Computed values

RhMnAs (space group #189) by PBEsol+DMFT at 600 K with a fixed double counting -> magnetic-ion character at the poorer band edge in DMFT, set to 0 if gapless or if a wide band determines the gap 0.00 %
YKTe$_2$ (space group #166) by AFQMC on cohesion (against r2SCAN+rVV10) -> AFQMC correction to the cohesive energy -0.07 eV/atom
Cr$_5$O$_{12}$ (space group #60) by HSE06 hybrid DFT -> cell volume per atom 12.1 Å³ per atom
As$_2$TeSe$_2$ (space group #12) by rev-vdW-DF2 -> enthalpy of formation -0.09 eV/atom
Al$_7$GaO$_{12}$ (space group #148) by r2SCAN meta-GGA -> calculated bandgap 6.36 eV
Rh$_6$FeB$_3$ (space group #36) by r2SCAN meta-GGA -> cell volume per atom 11.5 Å³ per atom
(221) B2 ZnZr surface by r2SCAN meta-GGA -> surface energy 1.97 J/m^2
(10-11) SnZrCu$_2$ surface (space group #194) by r2SCAN meta-GGA -> work function φ 4.09 eV
Al$_2$CTe (space group #122) by HSE06 hybrid DFT -> calculated bandgap 1.40 eV
NiK$_2$H$_5$ (space group #123) by r2SCAN meta-GGA -> maximum on-site magnetic moment 0.22 Bohr magnetons, magnetic polarization J 0.00 T, E(lowest non-FM order) − E(FM) -11 meV per magnetic atom
Sr$_2$NCl (space group #166) by diffusion Monte Carlo on cohesion (with LDA's fixed nodes, against r2SCAN) -> diffusion Monte Carlo correction to the cohesive energy -0.04 eV/atom
Y2Mg2Ti (space group I4/mmm) by DFT (PBEsol) (remark: the magnetic order is undecided) -> magnetization M 0.00 Bohr magnetons per atom